When a Zn atom (bonded to 4 O; 2.97 Å from the defect) at an O vacancy holding one H (charge -1; as H on metal; the missing O was bonded to 3 In and 1 Zn; nearest metals In at 1.7 Å, In at 2.3 Å, In at 2.5 Å, In at 2.5 Å and Zn at 3.5 Å) in amorphous indium zinc oxide with an atomic In:Zn ratio of 1:1 is calculated with r²SCAN (remark: such values missed their lab check; a learned potential made the glass; it may ionize in a larger cell; metals trap two of the electrons, and in HSE06 such forms are almost never as stable as charge +1; the sign means little, as η is near 1), the quadrupole coupling C_Q of ⁶⁷Zn is 15.5 MHz and the field-gradient asymmetry η is 1.

We ran HSE06 on r2SCAN geometries on a Zn atom (neighbours O at 1.97, 2.09, 2.13 and 2.16 Å; H at 1.65 Å; nearest metal Zn at 3.03 Å; 1.65 Å from the defect) at an O vacancy holding one H (charge +1; as H on metal; the missing O was bonded to 2 Ga and 1 Zn; nearest metals Zn at 2.2 Å, Ga at 2.2 Å, Ga at 2.4 Å, Zn at 2.8 Å and Ga at 3.2 Å) in InGaZnO₄ with an amorphous structure (remark: such values missed their lab check; a learned potential made the glass) and found that its quadrupole coupling C_Q of ⁶⁷Zn is -8.4 MHz and its field-gradient asymmetry η is 0.43.

When a Zn atom (bonded to 4 O; 3.47 Å from the defect) at interstitial H (charge -1; as H on metal; nearest metals Zn at 1.7 Å, In at 2.1 Å, Zn at 2.3 Å, Ga at 2.6 Å and In at 3.2 Å) in amorphous In-Ga-Zn oxide (In:Ga:Zn = 1:1:2) is calculated with r²SCAN (remark: such values missed their lab check; a learned potential made the glass; usually not the lowest form at this charge), the quadrupole coupling C_Q of ⁶⁷Zn is -16.5 MHz and the field-gradient asymmetry η is 0.52.

When a Zn atom (bonded to 4 O; 3.89 Å from the defect) at an O vacancy holding two H (charge +2; as one H on metal and a hydroxyl; the missing O was bonded to 1 Ga and 3 Zn; nearest metals Ga at 1.7 Å, Zn at 2.0 Å, Zn at 2.1 Å, Zn at 2.4 Å and Ga at 3.3 Å) in amorphous phase of In-Ga-Zn-O with 1:3:6 cation stoichiometry is calculated with HSE06 on r2SCAN geometries (remark: such values missed their lab check; a learned potential made the glass; includes a lasting rearrangement of the glass; the sign means little, as η is near 1), the quadrupole coupling C_Q of ⁶⁷Zn is -20.2 MHz.

We ran LAK on r2SCAN geometries on a Zn atom (bonded to 4 O; 3.23 Å from the defect) at an O vacancy (charge +2; the missing O was bonded to 3 In and 1 Zn; nearest metals In at 2.1 Å, In at 2.2 Å, Zn at 2.3 Å, In at 2.7 Å and Zn at 3.2 Å) in amorphous In-Zn oxide (In:Zn = 2:1) (remark: such values missed their lab check; a learned potential made the glass; includes a lasting rearrangement of the glass) and found that its quadrupole coupling C_Q of ⁶⁷Zn is 38.1 MHz.

We ran LAK on r2SCAN geometries on a Zn atom (bonded to 4 O; 2.40 Å from the defect) at interstitial H (charge -1; as a hydroxyl; nearest metals Zn at 2.4 Å, Zn at 2.4 Å, Zn at 2.6 Å, Zn at 2.8 Å and Zn at 2.9 Å) in amorphous In-Zn oxide (In:Zn = 1:5) (remark: such values missed their lab check; a learned potential made the glass; it may ionize in a larger cell; metals trap two of the electrons, and in HSE06 such forms are almost never as stable as charge +1; includes a lasting rearrangement of the glass) and found that its quadrupole coupling C_Q of ⁶⁷Zn is 21.3 MHz.

When a Zn atom (bonded to 4 O; 2.92 Å from the defect) at interstitial H (charge -1; as H on metal; nearest metals Ga at 1.6 Å, Zn at 1.8 Å, Zn at 2.8 Å, Ga at 2.9 Å and Ga at 2.9 Å) in amorphous gallium zinc oxide with an atomic Ga:Zn ratio of 1:2 is calculated with HSE06 on r2SCAN geometries (remark: such values missed their lab check; a learned potential made the glass; usually not the lowest form at this charge), the quadrupole coupling C_Q of ⁶⁷Zn is 15.4 MHz.

We ran LAK on r2SCAN geometries on a Zn atom (bonded to 4 O; 3.90 Å from the defect) at an O vacancy holding two H (charge +2; as one H on metal and a hydroxyl; the missing O was bonded to 1 In, 1 Ga and 2 Zn; nearest metals In at 1.8 Å, Zn at 2.0 Å, Zn at 2.2 Å, Ga at 2.4 Å and Zn at 3.6 Å) in amorphous phase of In-Ga-Zn-O with 2:1:1 cation stoichiometry (remark: such values missed their lab check; a learned potential made the glass; the sign means little, as η is near 1) and found that its quadrupole coupling C_Q of ⁶⁷Zn is -21.6 MHz.

We ran HSE06 on r2SCAN geometries on a Zn atom (bonded to 4 O; 2.39 Å from the defect) at interstitial H (charge -1; as a hydroxyl; nearest metals Zn at 2.4 Å, Ga at 2.5 Å, Zn at 3.0 Å, In at 3.2 Å and Ga at 3.3 Å) in amorphous In-Ga-Zn oxide (In:Ga:Zn = 4:2:3) (remark: such values missed their lab check; a learned potential made the glass; it may ionize in a larger cell; metals trap two of the electrons, and in HSE06 such forms are almost never as stable as charge +1; includes a lasting rearrangement of the glass) and found that its quadrupole coupling C_Q of ⁶⁷Zn is 11.8 MHz.

We ran LAK on r2SCAN geometries on a Zn atom (bonded to 4 O; 2.38 Å from the defect) at interstitial H (charge +1; as a hydroxyl; nearest metals Zn at 2.4 Å, Zn at 2.5 Å, Zn at 2.6 Å, In at 2.7 Å and Zn at 2.8 Å) in amorphous In-Zn oxide (In:Zn = 1:3) (remark: such values missed their lab check; a learned potential made the glass; includes a lasting rearrangement of the glass) and found that its quadrupole coupling C_Q of ⁶⁷Zn is 17.1 MHz.

When a Zn atom (bonded to 5 O at 1.94 to 2.47 Å) in amorphous phase of In-Ga-Zn-O with 5:1:6 cation stoichiometry (melt-quench model no. 3, without defects) is calculated with HSE06 on r2SCAN geometries (remark: such values missed their lab check; a learned potential made the glass), the quadrupole coupling C_Q of ⁶⁷Zn is 18.8 MHz.

When a Zn atom (bonded to 4 O; 3.47 Å from the defect) at an O vacancy (charge 0; the missing O was bonded to 4 Zn; nearest metals Zn at 1.4 Å, Zn at 1.9 Å, Zn at 1.9 Å, Ga at 3.3 Å and Zn at 3.5 Å) in amorphous gallium zinc oxide with an atomic Ga:Zn ratio of 1:5 is calculated with r²SCAN (remark: such values missed their lab check; a learned potential made the glass), the quadrupole coupling C_Q of ⁶⁷Zn is 15.3 MHz and the field-gradient asymmetry η is 0.84.

When a Zn atom (bonded to 4 O; 2.73 Å from the defect) at interstitial H (charge -1; as a hydroxyl; nearest metals Zn at 2.2 Å, Zn at 2.3 Å, In at 2.5 Å, Zn at 2.7 Å and Zn at 2.9 Å) in amorphous phase of In-Ga-Zn-O with 1:1:4 cation stoichiometry is calculated with HSE06 on r2SCAN geometries (remark: such values missed their lab check; a learned potential made the glass; metals trap two of the electrons, and in HSE06 such forms are almost never as stable as charge +1; includes a lasting rearrangement of the glass), the quadrupole coupling C_Q of ⁶⁷Zn is 27.6 MHz.

When a Zn atom (bonded to 4 O; 3.70 Å from the defect) at interstitial H (charge -1; as a hydroxyl; nearest metals Ga at 2.3 Å, In at 2.4 Å, Zn at 2.7 Å, In at 2.7 Å and Zn at 2.8 Å) in amorphous phase of In-Ga-Zn-O with 2:1:2 cation stoichiometry is calculated with r²SCAN (remark: such values missed their lab check; a learned potential made the glass; it may ionize in a larger cell; metals trap two of the electrons, and in HSE06 such forms are almost never as stable as charge +1), the quadrupole coupling C_Q of ⁶⁷Zn is 29.2 MHz and the field-gradient asymmetry η is 0.01.

When a Zn atom (bonded to 4 O at 1.91 to 2.04 Å) in amorphous phase of In-Ga-Zn-O with 5:1:3 cation stoichiometry (melt-quench model no. 4, without defects) is calculated with LAK on r2SCAN geometries (remark: such values missed their lab check; a learned potential made the glass), the quadrupole coupling C_Q of ⁶⁷Zn is -20.4 MHz.

When a Zn atom (bonded to 5 O; 2.85 Å from the defect) at an O vacancy holding one H (charge -1; as H on metal; the missing O was bonded to 4 In; nearest metals In at 1.9 Å, In at 2.2 Å, In at 2.3 Å, In at 2.7 Å and Zn at 2.9 Å) in amorphous In-Zn oxide (In:Zn = 1:2) is calculated with LAK on r2SCAN geometries (remark: such values missed their lab check; a learned potential made the glass; it may ionize in a larger cell; metals trap two of the electrons, and in HSE06 such forms are almost never as stable as charge +1), the quadrupole coupling C_Q of ⁶⁷Zn is 13.9 MHz.

When a Zn atom (bonded to 4 O at 1.94 to 2.00 Å) (the higher in coupling of 2 such) in amorphous phase of In-Ga-Zn-O with 3:1:2 cation stoichiometry (melt-quench model no. 2, without defects) is calculated with r2SCAN with semicore states (remark: such values missed their lab check; a learned potential made the glass), the quadrupole coupling C_Q of ⁶⁷Zn is 31.4 MHz.